First-principles data

r²SCAN+rVV10 predicts that the (11-20) 180° domain wall in wurtzite ZnO (the armchair inversion boundary, at -1% biaxial strain across the polar axis) has a mean bond length of Zn (inside a domain) of 1.960 Å, a mean bond length of Zn (at the wall) of 1.958 Å and a mean bond length of Zn (at the moving wall's transition state) of 1.953 Å.